Computed values

r²SCAN+rVV10 run on Ta2O3Cl4 in C2/m finished: binding energy E_b between chains = 203 meV/Å
r²SCAN+U run on GaCrV2O6 in R3 finished: density = 5.33 g/cm3
r²SCANh run on Ca2GeSiN4 in I-4 finished: magnetization M = 0.0 μB per atom
DFT-r2SCAN run on La₂RhSi₃ in No. 69 finished: volume per atom = 22 Å³/atom
DFT-r2SCAN run on YIrPb in No. 189 finished: shear modulus μ = 44.8 GPa, Young's modulus E = 119 GPa
DFT-r2SCAN run on OsO2 in Pmn21 finished: formation energy per atom = -1.0 eV atom⁻¹ [experimental value: OsO2 (P42/mnm): formation enthalpy -1.02 eV/atom (298 K)]
PBEsol+DMFT at 600 K run on La2NiGaO6 in C2/m, double counting: following, kelvin: 600 finished: magnetic-ion contribution to the states at the poorer edge of that gap = 0.0 %
DFT-r2SCAN run on MnAs in F-43m finished: largest local moment = 3.93 μ_B, volume magnetization μ_0M = 1.00 T, absolute value of the spin polarization at E_F = 100 % [experimental value: MnAs (NiAs type, P63/mmc): ordered moment 2.7 μB (powder, for Mn, 293 K, magnetic form factor extrapolated to zero scattering vector, neutron diffraction); MnAs (P63/mmc): saturation magnetisation 1.09 T (low temperature, T to 0 K)]
DFT-PBE run on PrAgGe in No. 186 finished: volume per atom = 23 Å³/atom
DFT-r2SCAN run on YPtSi2 in Cmcm finished: magnetization M = 0.0 μB per atom
DFT-HSE06 run on double perovskite Sr₂CrNbO₆ finished: largest local moment = 2.39 μ_B, volume magnetization μ_0M = 0.00 T, ferromagnetic stabilization energy relative to the lowest competing magnetic order = -24 meV per magnetic atom
DFT-r2SCAN run on ordered Sn₀.₅Si₀.₅P in No. 160 finished: magnetization M = 0.0 μB per atom
r²SCAN+rVV10 run on Ga2HfS4 in P63/mmc finished: density = 4.83 g/cm3, energy above the convex hull of competing phases = 1 meV per atom, cohesion energy = 4.79 eV atom⁻¹
DFT-r2SCAN run on Co₃Al₂Si in No. 164 finished: formation energy per atom = -0.5 eV atom⁻¹
DFT-HSE06 run on ordered GeTe₀.₅Se₀.₅ in No. 160 finished: calculated minimum direct band gap = 0.97 eV
DFT-r2SCAN run on MgGe(BO3)2 in P-31c finished: density = 4.06 g/cm3, cohesion energy = 5.96 eV atom⁻¹